Computed values

Task: estimate the GGA-PBEsol result for SrYAl4 intermetallic in F-43m.
Answer: volume 21.2 Å³/atom

Task: estimate the HSE result for Mg3ZnSe2Te2 in R3m (in the unit cell of Cd3ZnSe2Te2).
Answer: calculated smallest direct gap 2.055 eV